First-principles data

Compound, Symmetry, System, Method, Remark, Result, expt.
Ge6SSe2Te3, "C2/m, #12", at 0.5 GPa, r2SCAN, -, volume 23.7 Å³ per atom, -
Ge2RuZr2, "P4/mbm, #127", -, r2SCAN, -, bulk modulus 166 GPa, -
phenanthrene (C14H10), -, -, HSEsol, -, calculated smallest direct gap 3.546 eV, -
Ge5Nb2SiTa, "C2, #5", -, r2SCAN, -, density of states within about 0.2 eV of the Fermi level 0.356 states/eV per atom, -
Ga2GeSiV12, "Fm-3, #202", -, r2SCAN, -, volume 13.3 Å³ per atom, -
RuZr3, "Pm-3n, #223", -, r2SCAN, -, density of states within about 0.2 eV of the Fermi level 1.341 states/eV per atom, -
vanadium(IV) oxychloride (VOCl2), "C2/m, #12", on the lattice of NbOCl2, r2SCAN+rVV10, doubtful: the gap is so narrow that the bands may be crossed or inverted, calculated band gap 0.08 eV, -
TaV2P3, Immm, at 3 GPa, PBEsol, -, volume 14.1 Å³ per atom, -
AgInTe2, I-42d, +0.5% biaxial strain in the (100) plane, HSE06, -, calculated band gap 0.98 eV, unstrained AgInTe2 (I-42d): band gap = 0.93 eV
AlCa2NbO6, "Fm-3m, #225", -, HSE06, -, formation energy -3.11 eV per atom, -
tetraphosphorus nonasulfide (P4S9), "P2_1/c, #14", -, r2SCAN+D3(BJ), -, calculated band gap 2.83 eV, -
Rb3NaAu2As2, Pm, -, r2SCAN, -, volume 31.0 Å³ per atom, -
FePTe, P21/c, -, AM05, doubtful, hole mass (harmonic mean over directions) 1.024 m_e, -
Nb10Ta, "C2/m, #12", +1.5% biaxial strain in the (001) plane, GFN1-xTB (tight binding), -, volume 19.1 Å³ per atom, -
MgPb4S2Se3, "R-3m, #166", -, r2SCAN, -, volume 26.5 Å³ per atom, -
AlCu3Ru, "I4mm, #107", -, SevenNet-l3i5 (machine-learned potential), doubtful: the cell is unstable against strain in DFT, elastic constant C11 120.7 GPa; elastic constant C12 147.3 GPa; elastic constant C13 142.9 GPa; elastic constant C33 191.2 GPa; elastic constant C44 69.54 GPa, -
CoGdPb5, "P4/mmm, #123", +2% biaxial strain in the (001) plane, SevenNet-l3i5 (machine-learned potential), -, volume 27.3 Å³ per atom, -
Cu3Ni2Y3, "P-62m, #189", -, MACE-MPA-0 (machine-learned potential), -, shear modulus (Hill average) 28.21 GPa; Young's modulus (Hill average) 74.79 GPa; elastic constant C11 103.6 GPa; elastic constant C12 49.05 GPa; elastic constant C13 60.23 GPa; elastic constant C33 98.17 GPa, -
aluminum diboride (AlB2), "P6/mmm, #191", +1.2% shear strain between [11-20] and [1-100], r2SCAN, -, mean distance to the nearest neighbour 1.938 Å; shortest distance from Al to its first shell of neighbours 2.371 Å; longest distance from Al to its first shell of neighbours 2.386 Å, -
Ta2V3W, "R-3m, #166", -1% biaxial strain in the (11-20) plane, r2SCAN, -, strain normal to the (11-20) plane 0.982 %, -
AgCl4Cu2, "P-42m, #111", at 1 GPa, BEEF-vdW, -, volume 24.3 Å³ per atom, -
In4IrPt3Sr2, "P-4m2, #115", at 6 GPa, PBEsol, -, volume 21.1 Å³ per atom, -
MnPdPt2Ru8, "Amm2, #38", -, MACE-MPA-0 (machine-learned potential), not the ground state, volume 14.2 Å³ per atom, -
AlMgScTe4, "I-4, #82", -, r2SCAN, -, hole mass (harmonic mean over directions) 0.995 m_e; shear modulus (Hill average) 11.22 GPa; Young's modulus (Hill average) 29.29 GPa; elastic constant C11 35.83 GPa; elastic constant C12 23.29 GPa, -